Computed values

Compound  Space group  System  Theory  Result
CuO3Si  P4/m  -  r²SCAN+U+rVV10  largest atomic moment 0.74 μB; magnetisation 0.00 T; lead of parallel spins over the best other order -2 meV per magnetic atom
LiBa3Sc2InAs2O5  I-4m2  light: sun, lifetime: 1, gap: HSE06, bands: semilocal  a photovoltaic cell's simulation (drift-diffusion, with HSE06's gap and AMSET on r²SCAN's bands)  cell efficiency in sunlight 15.7 %; open-circuit voltage in sunlight 1.09 V; short-circuit current per watt in sunlight 176 mA/W; fill factor in sunlight 81 %
CaB2H8  Pmna  -  r²SCAN  formation energy -0.17 eV/atom
AlRuVO5  P2/c  -  r²SCAN+U  volume 9.6 Å³/atom
Al2S5SrZn  P212121  -  r²SCAN  magnetic moment 0.00 μB/atom
CoCu7  Fm-3m  -  r²SCAN  formation energy 0.07 eV/atom
LiO4Tc  P-1  -  r²SCAN  magnetic moment 0.00 μB/atom
P4S10  P63mc  -  r²SCAN+rVV10  theoretical least direct gap 2.75 eV